Simulation summary

Task: estimate the DFT (r2SCAN) result for a defect pair of yttrium on the hafnium site and carbon on the oxygen site in m-HfO$_{2}$ (most stable geometry for each charge state) (remark: the supercell may bias an open shell's anisotropy; not checked against measurements).
Answer: lowest principal elastic dipole moment at charge 0 (positive sign: defect expands the lattice) 6.4 eV, second-largest principal component of the elastic dipole tensor for charge state 0 (positive if the defect expands the lattice) 13.5 eV and largest principal value of the elastic dipole tensor in charge state 0 (positive for lattice expansion) 20.9 eV